GGA-PBEsol run on Sr3Zn2Sn2 (space group Immm), (010) surface, 12.0 Å film (remark: doubtful) finished: density of states within about 0.2 eV of the Fermi level = 0.724 states/eV per atom
HSE run on Y3PdZn3Si2 (space group P-62m, no. 189) finished: density of states within about 0.2 eV of the Fermi level = 0.301 states/eV per atom
r²SCAN run on Zr2PtSi2Ge, slab cut parallel to the (100) plane, about 8 Å thick (on the ordered crystal's own axes), with Ti for the outermost Ge finished: density of states within about 0.2 eV of the Fermi level = 0.506 states/eV per atom, spin polarisation near the Fermi level = -6.43 %, largest spin moment on one atom = 1.022 μB
WC run on Mg5Cu4Zn (space group P4/mmm), (110) surface, 8.8 Å film finished: density of states within about 0.2 eV of the Fermi level = 0.320 states/eV per atom
vdW-DF-cx run on MgPtGa3 (space group I4mm, no. 107) finished: density of states within about 0.2 eV of the Fermi level = 0.341 states/eV per atom
r²SCAN run on Ti2VSi2Ge(100) slab (space group Cmmm, no. 65), 10.6 Å film finished: density of states within about 0.2 eV of the Fermi level = 0.592 states/eV per atom
HSE run on Hf4Ru3Ir, slab cut parallel to the (100) plane, about 11 Å thick ({110} on the underlying cubic axes), with Pt for the outermost Ru finished: density of states within about 0.2 eV of the Fermi level = 0.288 states/eV per atom
mTASK run on Hf2MoPd(110) slab (space group Fm-3m, no. 225), 6.9 Å film finished: density of states within about 0.2 eV of the Fermi level = 0.656 states/eV per atom
GGA-PBEsol run on Ta5Cu(110) slab (space group C2/m, no. 12), 6.4 Å film finished: density of states within about 0.2 eV of the Fermi level = 0.991 states/eV per atom
HSE12s run on YAgAl(11-20) slab (space group P-6m2, no. 187), 6.9 Å film (remark: doubtful: the cells may differ in a second way, such as a distortion that only some of them made, so their differences needn't come from the stated change) finished: density of states within about 0.2 eV of the Fermi level = 0.611 states/eV per atom
GGA-PBEsol run on TiCo5Al4(101) slab (space group P4/mmm, no. 123), 5.6 Å film finished: density of states within about 0.2 eV of the Fermi level = 0.809 states/eV per atom, spin polarisation near the Fermi level = -6.70 %, largest spin moment on one atom = 1.171 μB
r2SCAN+SOC run on CaLa4Y(101) slab (space group P4/mmm, no. 123), 10.7 Å film finished: density of states within about 0.2 eV of the Fermi level = 1.478 states/eV per atom